Task: estimate the PBE0-D3(BJ) on r2SCAN+rVV10 geometries result for the reaction Sn-O + H2 → Sn-H + H-O of one molecule with one Sn-O bond in amorphous phase of SnO2 (single typical site: bond length 2.03 Å, Sn under attack with 6 O neighbors, departing O with 3 Sn neighbors and angles to the bond of 107° and 127°) (remark: not checked against measurements; a learned potential made the glass; the search is unsure in glasses with a metal).
Answer: pre-reactive complex energy relative to the separated reactants (free molecule and empty glass) 0.27 eV